Computed values

At the r2SCAN meta-GGA level, the recoil ejection of Br from the surface of Br-exchanged hydroxylated monoclinic HfO₂(1̄11) slab with 2.3 terminal and 2.3 bridging OH nm⁻² and 0.8 Br nm⁻² in place of OH (outward normal impulse on an outermost bromine atom bound to the surface via 3 hafnium neighbors, 1.31 nm² simulation cell at 0 K) shows a mean length of its Br-Hf bonds to the surface before the kick of 3.27 angstrom, an initial Bader charge of the Br recoil atom of -0.72 e and an average QTAIM charge of the Hf atoms directly bonded to it before the impulse of 2.62 e.
At the r²SCAN with HSE06 band edges level, Ca on Ga's site in luzonite Ga3AlAs4 in P-43m (an ordered alloy, in the growth that favours it most, with chemical potentials relative to the elements of -2.56 eV for Ca and -0.87 eV for Ga) (remark: the defect may not keep this charge in a larger cell; not checked against measurements) shows an energy of formation for net charge +1 with the electron chemical potential at the VBM of 3.04 eV.
According to r²SCAN+rVV10, the etch step (*O)SiF3 + ClF3(g) → *OClF2 + SiF4(g) (ClF3 breaking the last Si-O back bond; once the site has reacted with 2 HF) on amorphous SiO2 with 4.1 F per nm² (at the Si that starts bonded to F at 1.56, F at 1.57, F at 1.57 and O at 1.60 Å, whose 1.60 Å bond breaks, 1.45 nm² cell) (remark: one patch of a glass that a learned potential made; one site of one small amorphous model; the surface is metastable, as it has a lower form; charges from the smooth valence density) has an AIM atomic charge of the reacting O at the TS geometry of -1.38 e, an AIM atomic charge of the reacting Si at the TS geometry of 3.30 e, an AIM atomic charge of the reacting Cl at the TS geometry of 1.29 e and an AIM atomic charge of the reacting F at the TS geometry of -0.77 e.
At the DFT (PBEsol) level, the band of the Ge-B stretch of BH2 bonded to two Ge (the lower in wavenumber of 2 such; one mode per cell) at the reacting site after the step BH3(g) + H* → BH2* + H2(g) (at a surface Ge atom next to Ge) on H-passivated Si(001)-2×1 (cell area 2.4 nm²) (remark: not checked against measurements; the product may have lower forms; rough, from few k-points) shows an I_IR per cell (in-plane, x + y) of 38 km/mol.
According to r²SCAN ΔSCF on r²SCAN+rVV10 geometries, a Sn atom (in C8H26N4Sn; bonded to 4 N, and to Ge of the surface) of reacted Sn(NMe2)4 (turned into C8H26N4Sn (with H2 from the slab, on Ge)) on Si₀.₅Ge₀.₅(100) passivated with OH on the Si end and H on the Ge end of every dimer, switching sides from one dimer to the next in the row (θ = 0.82 nm⁻²) (remark: its lab check passed, but had no case like this; one random arrangement of the alloy; its calibration, in a metal, may not carry over; other products may be lower) has a Sn 3d5/2 core ionization energy (relative to the vacuum level of the surface with no adsorbate, calibrated using one experimental peak) of 490.70 eV.
At the r²SCAN+rVV10 on rescaled r²SCAN geometries level, the point defect Sᵢ in molybdenum mononitride (MoN) in #62 (a further low-energy defect structure, host N dislodged to an off-lattice position by S taking its site, 6 Mo and 7 N around the S atom, which lies 0.08 Å from the closest ideal N site) (remark: not checked against measurements; the small cell strains the interstitial, raising its energy) shows a ΔE without ZPE vs. the lowest-energy r2SCAN site (S next to 6 Mo and 7 N, host N off-lattice) of 0.11 eV.
According to RPBE//rev-vdW-DF2, RhCp(CO)2 adsorbed on Rh(211) precovered with 7.9 NH per nm² (surface cell area 1.78 nm²) (remark: the same calculation in rev-vdW-DF2 missed its lab check on clean surfaces; an adsorbate's ring lies on the surface, and has nearly left its metal; a bond is so stretched that an adsorbate may be little more than its pieces; it may split as it lands) has an E_ads − E_ads(clean surface), positive if weaker of 2.52 eV.
According to LAK on r²SCAN geometries, an In atom (bonded to 6 O; 3.85 Å from the defect) at interstitial H (charge +1; as a hydroxyl; nearest metals Ga at 2.4 Å, In at 2.6 Å, In at 2.7 Å, Zn at 2.8 Å and In at 3.0 Å) in amorphous In-Ga-Zn oxide (In:Ga:Zn = 3:1:1) (remark: such values missed their lab check, which had only other elements; a learned potential made the glass) has a ¹¹⁵In quadrupole coupling C_Q (eQV_zz/h) of 265 MHz.
At the r2SCAN meta-GGA level, Al_Zr defect near the interface between amorphous ZrO₂ and the amorphous Al₂O₃ beneath it (interface 1, depth 2.7 Å into a-ZrO₂, 8 oxygen neighbors) (remark: one site in one model; includes a wider rearrangement of the stack; involves a charge at which the stack's own anions bond to each other; not converged with the cell's size; the same calculation in HSE06 missed its lab check) shows an effective electron correlation energy, U_eff, of the defect in charge state 0 of -0.52 eV.
At the r²SCAN on HSE06 geometries level, the point defect Tc_{Mg} in B1 magnesium oxide (charge 0, spin 1/2, about D4h symmetry, nucleus: O with 5 Mg at 2.03 to 2.09 Å and 1 Tc at 2.21 Å, 2.21 Å from the atom with the most spin, mean of 2 alike) (remark: in a test radical the isotropic part was over 25% off the all-electron value) shows a ¹⁷O hyperfine coupling (A_xx + A_yy + A_zz)/3 of 0.95 MHz and a ¹⁷O anisotropic hfi parameter (A∥ − a)/2 of 0.13 MHz.
According to r²SCAN on r²SCAN+rVV10 geometries, a free-standing (001) slab of antipolar orthorhombic (Pbca) Hf₀.₅Zr₀.₅O₂ with 6 cation layers (indexed on a 10.0 × 5.2 × 5.1 Å cell, Hf and Zr in alternate planes, bare, doped with 1 La for Hf and 1 interstitial H per 53 Å² cell, dopants in the middle layers) (remark: not checked against measurements; includes a rearrangement of a face) has an E_sol vs. La₂O₃ (hexagonal, consumed), H₂O (consumed) and HfO₂ (monoclinic, released) of 0.441 eV per La and an absolute change in vacuum-level offset upon doping of 0.18 eV.
At the PBEsol on HSE06 geometries level, the point defect Pt_{Al} in alpha-alumina in #167 (charge -2, spin 1/2, about C1 symmetry, nucleus: O with 3 Al at 1.81 to 1.84 Å and 1 Pt at 2.01 Å, 2.01 Å from the atom with the most spin) (remark: this charge is never the stable one) shows a ¹⁷O hyperfine coupling (A_xx + A_yy + A_zz)/3 of -4.21 MHz, a ¹⁷O anisotropic hfi parameter (A∥ − a)/2 of -8.10 MHz, an e²qQ/h for ¹⁷O of 1.87 MHz and a N↑ − N↓ in the atom's Voronoi cell of 0.055 electrons.
At the r2SCAN meta-GGA level, an O vacancy with 2 H atoms added near the interface between Al₂O₃ and Al₀.₂₅Ga₀.₇₅N(0001) (Al₂O₃/Al₀.₂₅Ga₀.₇₅N interface #1 (Ga-polar, (0001)), 0.8 Å on the amorphous Al₂O₃ side) (remark: one site in one model; shallow levels aren't counted; the passivant doesn't stay bonded at the defect; includes a wider rearrangement of the stack; its depth differs with its charge) shows a q(E_F = E_VBM), Al₀.₂₅Ga₀.₇₅N of 4 e and a stable charge state at the CBM of Al₀.₂₅Ga₀.₇₅N of 0.00 e.
At the r2SCAN meta-GGA level, an O atom (bonded to 2 In and 1 Ga; 3.34 Å from the defect) at interstitial H (charge +1; as a hydroxyl; nearest metals In at 2.7 Å, In at 2.7 Å, In at 2.8 Å, Ga at 3.0 Å and Ga at 3.4 Å) in amorphous In-Ga oxide (In:Ga = 1:1) (remark: such values missed their lab check; a learned potential made the glass; the sign means little, as η is near 1) shows a ¹⁷O quadrupole coupling C_Q (eQV_zz/h) of 4.56 MHz and an electric field gradient asymmetry parameter of 0.90.
At the HSE06-D3(BJ)//r²SCAN+rVV10 level, the reaction Ti* + 2 GaCl3(g) → [2 Ga in Ti's place, with 2 Cl adsorbed]* + TiCl4(g) at a top Ti atom (originally bonded to 5 O) on bare anatase TiO₂(101) (1.55 nm² surface cell) (remark: not checked against measurements) shows a reaction energy for the conversion step of -1.16 eV.
According to harmonic transition-state theory on r²SCAN+rVV10//rev-vdW-DF2, the surface reaction cyclo[CH₂CH₂CH₂CH₂CH](ads) → cyclo[CH₂CH₂CH₂CHCH](ads) + H(ads) on RuAl(110) with mixed Al/Ru termination (remark: the same calculation in rev-vdW-DF2 missed its lab check on barriers; the slab's lower magnetic state isn't used) has a log10(k_f/s⁻¹) at 200 °C of 13.0, a log10(k_f/s⁻¹) at 300 °C of 13.1, a log10(k_f/s⁻¹) at 400 °C of 13.1 and a log10 k_b (s⁻¹ per site, unit coverages) at 300 °C of 8.0.
According to r2SCAN meta-GGA, amorphous gallium zinc oxide (1:1 Ga:Zn) with one O replaced by F (averaged over sites) (remark: a learned potential made the glass; not checked against measurements; some of its traps are shallow in r2SCAN, and may ionise in a larger cell) has a trap depth E_c − E_t (1+/1-) of -0.45 eV.
At the DFT-LDA level, silicon-doped Hf₀.₇₅Zr₀.₂₅O₂ in the polar Pca2_1 phase, Si on 3.12% of cation sites (at zero stress, one Hf₂₃Zr₈SiO₆₄ SQS realization, spatially uniform switching, roles of polar and spacer layers exchanged) (remark: not checked against measurements; another path to the same state is lower) shows an energy barrier to polarisation reversal, ΔE_b of 107.5 meV per formula unit.
According to optB88-vdW//rev-vdW-DF2, AlH₃I* dissociating to AlH₃* + I* on Al/Cu-terminated η2-CuAl(001) (b < c < a) (remark: this method puts whole depositions too far uphill) has an energy change of the surface reaction, each species adsorbed on its own of -0.03 eV.
At the LDA on r²SCAN+rVV10 geometries level, a wurtzite ZnO (0001) slab model (space group P63mc, 7 cation layers, no substrate) (2×2 cell, with 2 × (OH⁻ added on the positive face and H⁺ added on the negative face), doped with 1 In for Zn and 1 N for O per 36 Å² cell, dopants in the outermost cation layer at the polarization's positive face) (remark: the same calculation in r2SCAN+rVV10 missed its lab check) shows an In segregation energy relative to the film center, negative when favorable of -0.962 eV per In.
At the LAK on r²SCAN geometries level, an O atom (bonded to 2 In and 2 Zn; 2.70 Å from the defect) at interstitial H (charge -1; as a hydroxyl; nearest metals Zn at 2.5 Å, Zn at 2.6 Å, In at 2.7 Å, In at 2.7 Å and In at 2.8 Å) in amorphous In-Zn oxide (In:Zn = 5:1) (remark: such values missed their lab check; a learned potential made the glass; it may ionize in a larger cell; metals trap two of the electrons, and in HSE06 such forms are almost never as stable as charge +1) shows a ¹⁷O quadrupole coupling C_Q (eQV_zz/h) of -1.66 MHz.
According to r²SCAN+rVV10, initially bare monoclinic WO3(001), after adsorbing 1.8 HBr per nm² (1.08 nm² cell) has a mean Bader charge of added H bonded to 1 O of 0.64 e and an average H–O bond length of added H bonded to 1 O of 0.978 angstrom.
At the B3LYP-D4/C-PCM with 12 explicit outer waters level, WCl₂(OH)₄²⁻ (aq) (triplet state, octahedral geometry) shows an av. W–Cl bond distance of 2.471 angstrom, a mean W–O(hydroxido) bond length of 2.029 angstrom, a number of hydrogen bonds donated to outer-sphere water molecules of 3 and a number of hydrogen bonds accepted from outer-sphere water molecules of 9.
According to optB88-vdW//rev-vdW-DF2, SiCl₂N(CH₃)₂* → N(CH₃)₂* + SiCl₂* on Co/Si-terminated CoSi₂(110) (remark: the same calculation in rev-vdW-DF2 missed its lab check) has a reaction barrier measured from the adsorbed reactant of 0.66 eV.